Simulation summary

Task: estimate the r²SCAN result for cubic InP (indium phosphide) (F-43m) (pure shear stress on the (110) plane in the [1-10] direction).
Answer: stored elastic energy under 1.4% shear deformation 0.3 meV/atom, stored elastic energy under 3.5% shear deformation 2.2 meV/atom, stored elastic energy under 7% shear deformation 8.7 meV/atom, stored elastic energy under 10.5% shear deformation 19.4 meV/atom, stored elastic energy under 14% shear deformation 34.1 meV/atom and stored elastic energy under 17.5% shear deformation 52.5 meV/atom

Task: estimate the r²SCAN result for cubic RuAl (ruthenium aluminide) (Pm-3m) (under uniaxial tension along [110], all other stress components relaxed) (remark: run without spin, though a magnetic state lies lower at the highest stress).
Answer: elastic strain energy per atom under a tensile strain of 15% 217.8 meV/atom

Task: estimate the r²SCAN result for hexagonal Ru (ruthenium) (P63/mmc) (compressive loading in the [2-1-10] direction, uniaxial stress state).
Answer: E_strain at 0.8% compressive strain 1.5 meV/atom, E_strain at 2% compressive strain 9.4 meV/atom, E_strain at 4% compressive strain 39.9 meV/atom, E_strain at 6% compressive strain 95.7 meV/atom, E_strain at 8% compressive strain 181.0 meV/atom and E_strain at 10% compressive strain 300.0 meV/atom

Task: estimate the r2SCAN+rVV10 result for hexagonal MoS2 (molybdenum disulfide) (P63/mmc) (2H polytype, [2-1-10] uniaxial tension, all other stress components zero).
Answer: elastic strain energy per atom under a tensile strain of 1% 1.2 meV/atom, elastic strain energy per atom under a tensile strain of 2.5% 7.0 meV/atom, elastic strain energy per atom under a tensile strain of 5% 26.2 meV/atom, elastic strain energy per atom under a tensile strain of 7.5% 54.9 meV/atom, elastic strain energy per atom under a tensile strain of 10% 90.8 meV/atom and elastic strain energy per atom under a tensile strain of 12.5% 131.8 meV/atom

Task: estimate the r²SCAN result for ordered Sn-for-Ge substitution (1 per 2 Ge sites) in Ge (germanium) (Fd-3m) (neutral GeSn supercell, space group F-43m, (111)[11-2] shear, all other stress components relaxed).
Answer: stored elastic energy under 21% shear deformation 91.2 meV/atom, stored elastic energy under 24.5% shear deformation 117.1 meV/atom, stored elastic energy under 28% shear deformation 142.8 meV/atom and stored elastic energy under 31.5% shear deformation 167.9 meV/atom

Task: estimate the r²SCAN result for cubic Ta (tantalum) (Im-3m) ((111) equi-biaxial tensile straining with free Poisson relaxation perpendicular to the plane).
Answer: strain energy E_s at biaxial strain ε = 0.8% 2.0 meV/atom, strain energy E_s at biaxial strain ε = 2% 12.4 meV/atom, strain energy E_s at biaxial strain ε = 4% 43.4 meV/atom and strain energy E_s at biaxial strain ε = 6% 89.7 meV/atom

Q: What does r²SCAN give for tetragonal BaTiO3 (barium titanate) (P4mm) (tetragonal perovskite structure, in tension along [001], other stresses relaxed) (remark: in r2SCAN the structure is unstable, or nearly so, even before it's strained; the structure may change to another form before the highest stress)?
A: The elastic strain energy per atom under a tensile strain of 55% is 322.6 meV/atom and the elastic strain energy per atom under a tensile strain of 57.5% is 355.6 meV/atom.

Task: estimate the r²SCAN result for SrTiO3 (Pm-3m) (cubic perovskite structure, in tension along [110], other stresses relaxed) (remark: in r2SCAN the structure is unstable, or nearly so, even before it's strained; run without spin, though a magnetic state lies lower at the highest stress).
Answer: elastic strain energy per atom under a tensile strain of 1% 1.1 meV/atom, elastic strain energy per atom under a tensile strain of 2.5% 6.8 meV/atom, elastic strain energy per atom under a tensile strain of 5% 26.1 meV/atom, elastic strain energy per atom under a tensile strain of 7.5% 56.7 meV/atom, elastic strain energy per atom under a tensile strain of 10% 97.3 meV/atom and elastic strain energy per atom under a tensile strain of 12.5% 147.1 meV/atom

Task: estimate the r²SCAN result for trigonal SiO2 (silica) (P3121) (low-quartz structure, tension ∥ [2-1-10], all other σ_ij = 0) (remark: past the peak, where the crystal may have given way; past the first instability in r2SCAN).
Answer: elastic strain energy per atom under a tensile strain of 36.9% 608.1 meV/atom

Q: What does r²SCAN give for Si (Fd-3m) (in compression along [111], other stresses relaxed)?
A: The E_strain at 12% compressive strain is 183.9 meV/atom, the E_strain at 14% compressive strain is 248.8 meV/atom, the E_strain at 16% compressive strain is 321.9 meV/atom, the E_strain at 18% compressive strain is 401.8 meV/atom, the E_strain at 19.4% compressive strain is 458.4 meV/atom and the E_strain at 20% compressive strain is 486.2 meV/atom.

Task: estimate the r²SCAN result for cubic CaF2 (calcium fluoride) (Fm-3m) (cubic fluorite phase, [100] tensile loading, zero lateral and shear stresses) (remark: past the first instability in r2SCAN).
Answer: elastic strain energy per atom under a tensile strain of 27.5% 388.8 meV/atom, elastic strain energy per atom under a tensile strain of 30% 455.1 meV/atom, elastic strain energy per atom under a tensile strain of 32.5% 525.0 meV/atom, elastic strain energy per atom under a tensile strain of 35% 598.4 meV/atom, elastic strain energy per atom under a tensile strain of 37.5% 674.8 meV/atom and elastic strain energy per atom under a tensile strain of 40% 753.8 meV/atom

Q: What does r²SCAN give for hexagonal Si3N4 (silicon nitride) (P63/m) (β-Si3N4 type, [0001] tension, other stress components relaxed)?
A: The elastic strain energy per atom under a tensile strain of 15% is 284.7 meV/atom, the elastic strain energy per atom under a tensile strain of 17.5% is 366.0 meV/atom, the elastic strain energy per atom under a tensile strain of 20% is 450.9 meV/atom, the elastic strain energy per atom under a tensile strain of 22.5% is 537.1 meV/atom, the elastic strain energy per atom under a tensile strain of 25% is 622.5 meV/atom and the elastic strain energy per atom under a tensile strain of 26.2% is 663.7 meV/atom.

Q: What does r²SCAN give for ordered Y-for-Al substitution (1 per 4 Al sites) in AlN (aluminum nitride) (P63mc) (wurtzite phase, neutral Al3YN4 cell with P3m1 symmetry, Y ordered in complete (0001) layers, under uniaxial tensile stress along [0001])?
A: The elastic strain energy per atom under a tensile strain of 1% is 1.0 meV/atom, the elastic strain energy per atom under a tensile strain of 2.5% is 6.5 meV/atom, the elastic strain energy per atom under a tensile strain of 5% is 26.4 meV/atom, the elastic strain energy per atom under a tensile strain of 7.5% is 59.2 meV/atom, the elastic strain energy per atom under a tensile strain of 10% is 103.3 meV/atom and the elastic strain energy per atom under a tensile strain of 12.5% is 156.0 meV/atom.

Q: What does r²SCAN give for an ordered alloy with C on 1 of 8 Ga sites in GaAs (F-43m) (neutral Ga7CAs8 cell of symmetry F-43m, in tension along [111], other stresses relaxed) (remark: the structure may change to another form before the highest stress; run without spin, though a magnetic state lies lower at the highest stress)?
A: The elastic strain energy per atom under a tensile strain of 11.6% is 77.2 meV/atom, the elastic strain energy per atom under a tensile strain of 11.9% is 80.4 meV/atom, the elastic strain energy per atom under a tensile strain of 12.5% is 87.0 meV/atom, the elastic strain energy per atom under a tensile strain of 15% is 116.0 meV/atom, the elastic strain energy per atom under a tensile strain of 17.5% is 147.9 meV/atom and the elastic strain energy per atom under a tensile strain of 20% is 180.9 meV/atom.

Q: What does r²SCAN give for an ordered alloy with Sn on 1 of 16 C sites in C (Fd-3m) (neutral C15Sn cell of symmetry F-43m, in tension along [111], other stresses relaxed)?
A: The elastic strain energy per atom under a tensile strain of 6.2% is 30.9 meV/atom and the elastic strain energy per atom under a tensile strain of 7.5% is 38.2 meV/atom.

Q: What does r²SCAN give for cubic Al (aluminum) (Fm-3m) (compressive loading in the [111] direction, uniaxial stress state)?
A: The E_strain at 12% compressive strain is 112.2 meV/atom.

Task: estimate the r²SCAN result for TaC (Fm-3m) (in tension along [100], other stresses relaxed).
Answer: elastic strain energy per atom under a tensile strain of 1% 2.5 meV/atom, elastic strain energy per atom under a tensile strain of 2.5% 14.6 meV/atom and elastic strain energy per atom under a tensile strain of 5% 51.6 meV/atom

Task: estimate the r²SCAN result for TiSi2 (Fddd) (C54 structure, axes b < a < c, in tension along [001], other stresses relaxed) (remark: past the first instability in r2SCAN).
Answer: elastic strain energy per atom under a tensile strain of 25% 502.8 meV/atom

Task: estimate the r²SCAN result for cubic Nb (niobium) (Im-3m) (pure shear stress on the (110) plane in the [1-11] direction) (remark: the structure may change to another form before the highest stress).
Answer: stored elastic energy under 17.5% shear deformation 55.0 meV/atom, stored elastic energy under 21% shear deformation 82.0 meV/atom, stored elastic energy under 22.8% shear deformation 96.2 meV/atom and stored elastic energy under 24.5% shear deformation 110.0 meV/atom

Q: What does r²SCAN give for cubic Ir (iridium) (Fm-3m) ((111) equi-biaxial tensile straining with free Poisson relaxation perpendicular to the plane)?
A: The strain energy E_s at biaxial strain ε = 0.8% is 4.7 meV/atom, the strain energy E_s at biaxial strain ε = 2% is 27.7 meV/atom, the strain energy E_s at biaxial strain ε = 4% is 102.2 meV/atom and the strain energy E_s at biaxial strain ε = 6% is 212.5 meV/atom.

Task: estimate the r²SCAN result for MgO (Fm-3m) (in shear on (001) along [110], other stresses relaxed).
Answer: stored elastic energy under 1.4% shear deformation 0.9 meV/atom, stored elastic energy under 3.5% shear deformation 5.6 meV/atom, stored elastic energy under 7% shear deformation 22.3 meV/atom, stored elastic energy under 10.5% shear deformation 49.4 meV/atom, stored elastic energy under 14% shear deformation 86.0 meV/atom and stored elastic energy under 17.5% shear deformation 130.5 meV/atom

Task: estimate the r²SCAN result for Pt (Fm-3m) (in shear on (001) along [110], other stresses relaxed) (remark: a lower, probably false magnetic state was set aside).
Answer: stored elastic energy under 1.4% shear deformation 0.5 meV/atom and stored elastic energy under 3.5% shear deformation 2.9 meV/atom

Q: What does r²SCAN give for WC (P-6m2) (WC-type structure, in shear on (0001) along [1-100], other stresses relaxed)?
A: The stored elastic energy under 15.6% shear deformation is 220.0 meV/atom, the stored elastic energy under 17.5% shear deformation is 263.8 meV/atom and the stored elastic energy under 21% shear deformation is 337.2 meV/atom.

Q: What does r²SCAN give for monoclinic HfO2 (hafnium oxide) (P21/c) (baddeleyite-type, a < b < c setting, β = 100°, relaxed (pure) shear on the (101)[010] slip system)?
A: The stored elastic energy under 16.5% shear deformation is 89.8 meV/atom and the stored elastic energy under 17.5% shear deformation is 98.7 meV/atom.